{"compound": "tetragonal Ir6TiHf", "space_group": "No. 123", "method": "DFT (r2SCAN)", "D(E_F) [per eV per atom]": 0.71}
{"compound": "Sr3Cr2MoO9", "space_group": "P-3m1", "method": "r2SCAN+U", "effective mass of electrons [m_e]": 2.70}
{"compound": "Nb3PTe3", "space_group": "P63/m", "method": "DFT (r2SCAN)", "reflection dip wavelength λ_dip [nm]": 460, "dip reflectivity R_dip [%]": 34}
{"compound": "trigonal TcCs2F6", "space_group": "No. 164", "method": "DFT (r2SCAN)", "average partial charge on cesium by Bader partitioning [e]": 0.94, "average partial charge on technetium by Bader partitioning [e]": 2.39, "average partial charge on fluorine by Bader partitioning [e]": -0.71}
{"compound": "Y2ScZnN", "space_group": "P4/mmm", "method": "DFT (r2SCAN)", "interband contribution to ε_2 at 3 eV": 9.9, "interband contribution to ε_2 at 5 eV": 5.1}
{"compound": "orthorhombic GaRhYCa", "space_group": "No. 38", "method": "DFT (r2SCAN)", "interband contribution to ε_2 at 3 eV": 9.9, "interband contribution to ε_2 at 5 eV": 4.3}
{"compound": "ZnGaAlSe4", "space_group": "I-4", "method": "DFT (r2SCAN)", "G-modulus [GPa]": 27.3, "Young's modulus [GPa]": 68.1, "ν": 0.24, "mass per unit volume [g/cm^3]": 4.68, "modulus of hydrostatic compression [GPa]": 44.3, "universal anisotropy index (5G_V/G_R + K_V/K_R − 6)": 0.84}
{"compound": "rhombohedral Ti3CrS8", "space_group": "No. 166", "method": "r2SCAN+rVV10", "B_0 [GPa]": 39}
{"compound": "monoclinic Ba2RbTeO6", "space_group": "No. 14", "method": "DFT (r2SCAN)", "total spin magnetization with SOC [μB per formula unit]": 1.00}
{"compound": "C18H13BrS", "space_group": "P-1", "method": "r2SCAN+rVV10", "energy above the convex hull [meV/atom]": 165, "cohesion energy [eV/atom]": 5.23, "mass per unit volume [g/cm^3]": 1.69}
{"compound": "triclinic Ti8Sr12O27", "space_group": "No. 2", "method": "r2SCAN+U", "B_0 [GPa]": 136}
{"compound": "rhombohedral MnBi6Te10", "space_group": "No. 166", "method": "r2SCAN+rVV10 shifted to the HSE06 gap", "long-wavelength limit of the optical refractive index n_∞": 4.79, "high-frequency dielectric constant ε_∞": 22.9, "index of refraction at 589 nm": 6.56, "long-wavelength refractive-index anisotropy": 0.153, "Δn(589 nm)": 0.340, "optical absorption edge at 1 μm⁻¹ (direct transitions only) [eV]": 1.16}
{"compound": "trigonal IrTb2Ba3O9", "space_group": "No. 164", "method": "DFT (r2SCAN)", "volume per atom [Å³ per atom]": 15.6}
{"compound": "Ba2GdPaO6", "space_group": "C2/m", "method": "hybrid DFT (HSE06)", "calculated VBM–CBM gap [eV]": 5.27}
{"compound": "hexagonal Sn2In3NiCa3", "space_group": "No. 189", "method": "DFT (r2SCAN)", "reflectance at 450 nm [%]": 52, "reflectance at 550 nm [%]": 55, "reflectance at 633 nm [%]": 63, "reflectance at 650 nm [%]": 63}
{"compound": "C6H16Cl2CuN8O2S2", "space_group": "P21/c", "method": "r2SCAN+rVV10", "energy above the convex hull [meV/atom]": 212, "cohesion energy [eV/atom]": 4.08, "mass per unit volume [g/cm^3]": 1.89}
{"compound": "Mn3O2(BO3)", "space_group": "Pbam", "method": "r2SCAN+U", "B_0 [GPa]": 162}
{"compound": "C12H19NO7", "space_group": "P21", "method": "r2SCAN+rVV10 shifted to the HSE06 gap", "optical absorption edge at 1 μm⁻¹ (direct transitions only) [eV]": 6.11, "calculated absorption onset energy minus bandgap [eV]": 0.01, "optical absorption edge at 10 μm⁻¹ (direct transitions only) [eV]": 6.43, "589 nm absorption coefficient due to k-conserving transitions [per μm]": 0.00, "ideal solar conversion efficiency of a 0.5 micron thick PV cell without phonon-assisted absorption [%]": 0.0}
{"compound": "Zr2Fe2Al", "space_group": "Cmmm", "method": "DFT (r2SCAN)", "B_0 [GPa]": 118}
{"compound": "orthorhombic Zr5Sb3", "space_group": "No. 62", "method": "DFT (r2SCAN)", "orbital-resolved DOS at E_F for Zr 4d (eV⁻¹ per Zr atom)": 0.79, "orbital-resolved DOS at E_F for Sb 5s (eV⁻¹ per Sb atom)": 0.009, "orbital-resolved DOS at E_F for Sb 5p (eV⁻¹ per Sb atom)": 0.12}
{"compound": "Ni5Ga3Ge2", "space_group": "Cmcm", "method": "DFT (r2SCAN)", "B_0 [GPa]": 162}
{"compound": "Pd3Au4Bi", "space_group": "Immm", "method": "DFT (r2SCAN)", "Bi 6p orbital occupancy per atom": 3.1, "occupied Bi 6p band center relative to the Fermi level [eV]": -4.28}
{"compound": "zinc-blende GaAs", "method": "r2SCAN + spin-orbit coupling", "spin-orbit splitting energy Δ_0 of the valence band [eV]": 0.33, "VB spin splitting [meV]": 0.00, "spin-orbit-induced spin splitting in the conduction band [meV]": 0.00}
{"compound": "hexagonal GaRuHf", "space_group": "No. 189", "method": "DFT (r2SCAN)", "interband ε_2 averaged over 800–2500 nm": 19}
{"compound": "triclinic RuAgCl4", "space_group": "No. 2", "method": "r2SCAN+rVV10", "calculated smallest direct band-gap energy E_g,dir [eV]": 0.52}
{"compound": "La3HfPd12", "space_group": "P4/mmm", "method": "DFT (r2SCAN)", "absorption cross section per unit volume of a small sphere in water from 400 to 700 nm [μm²/μm³]": 8.6, "absorption cross section per unit volume of a small sphere in water from 700 to 1350 nm [μm²/μm³]": 4.4}
{"compound": "trigonal SrBa2Si6O12N2", "space_group": "No. 147", "method": "hybrid DFT (HSE06)", "calculated VBM–CBM gap [eV]": 6.34}
{"compound": "monoclinic AcCeNa2Te4", "space_group": "No. 10", "method": "r2SCAN+rVV10 shifted to the HSE06 gap", "calculated absorption onset energy minus bandgap [eV]": 0.88, "optical absorption edge at 10 μm⁻¹ (direct transitions only) [eV]": 3.68, "589 nm absorption coefficient due to k-conserving transitions [per μm]": 0.00, "ideal solar conversion efficiency of a 0.5 micron thick PV cell without phonon-assisted absorption [%]": 5.9}
{"compound": "tetragonal Ga3ZnPd4Ba2", "space_group": "No. 115", "method": "DFT (r2SCAN)", "mean Ba Bader volume [Å3]": 25.0, "mean Pd Bader volume [Å3]": 23.2, "mean Zn Bader volume [Å3]": 16.4, "mean Ga Bader volume [Å3]": 17.6}
{"compound": "tetragonal Ir2SrGe2", "space_group": "No. 139", "method": "DFT (r2SCAN)", "L*": 69, "a* (CIELAB colour)": 3, "CIELAB b*": 1, "chroma in the CIE L*a*b* colour space": 3}
{"compound": "SnTe2Se6", "space_group": "C2/m", "method": "r2SCAN + spin-orbit coupling", "VB spin splitting [meV]": 0.00, "spin-splitting parameter α of the valence band [eV Å]": 0.00, "spin-orbit-induced spin splitting in the conduction band [meV]": 0.00, "SOC-induced spin-splitting parameter α (conduction band) [eV Å]": 0.00}
{"compound": "tetragonal Ga2Nb2Y", "space_group": "No. 139", "method": "DFT (r2SCAN)", "intraband plasma frequency [eV]": 4.90, "√⟨v_F²⟩ [×10⁵ m/s]": 4.12, "figure of merit ρ_0λ [×10⁻¹⁶ Ω m²]": 9.69, "lowest free-carrier plasma energy [eV]": 4.29, "ω_p,max [eV]": 5.17, "resistivity–mean free path product along the best axis [×10⁻¹⁶ Ω m²]": 8.69}